CuIn2AsS2 [I-4m2] by DFT-LDA → calculated bandgap 0.00 eV
CdZn$_{7}$O$_{8}$ [P3m1] by TASK → calculated bandgap 1.22 eV
Ge5S2Se3 [I4/mmm] by AM05 → calculated bandgap 0.00 eV
Nb$_{3}$Pd$_{2}$ [I4/mmm], +1.5% biaxial strain in the (001) plane by r2SCAN-L → calculated bandgap 0.00 eV
Ag2ZnSiS4 [Pc], -3% uniaxial strain along [001] by HISS → calculated bandgap 3.59 eV; vs experimental value: unstrained Ag2ZnSiS4 (Pc): optical gap = 3.28 eV
Pb$_{2}$SnZnSe$_{4}$ [Pm] by HISS → calculated bandgap 1.73 eV
MgZn$_{7}$O$_{8}$ [P3m1] by DD-r2SCANH → calculated bandgap 3.81 eV
Ni$_{6}$In$_{2}$N [Fm$\bar{3}$m] by HISS → calculated bandgap 0.00 eV
D03 Fe$_{3}$Ga, at 2 GPa by hybrid DFT (HSE06) → calculated bandgap 0.00 eV
Al2PAs [P-4m2], -1% biaxial strain in the (110) plane by r2SCAN0 → calculated bandgap 2.93 eV
ZrSc$_{3}$In$_{2}$Al$_{2}$ [I4mm] by MS-B86bl → calculated bandgap 0.00 eV
CdZn$_{4}$Te$_{5}$ [R3m] by TPSSh → calculated bandgap 1.71 eV
Ga$_{3}$AlN$_{3}$As [P3m1], +3.6% shear strain between [1-100] and [11-20] by optB88-vdW → calculated bandgap 0.00 eV
Ti$_{3}$C$_{2}$Ta [P6$_{3}$/mmc] by hybrid DFT (HSE06) → calculated bandgap 0.00 eV
PtZn$_{3}$ [I4/mmm] by hybrid DFT (HSE06) → calculated bandgap 0.00 eV
Cu$_{2}$ZnGeTe$_{4}$ [I$\bar{4}$2m] by vdW-DF2 → calculated bandgap 0.00 eV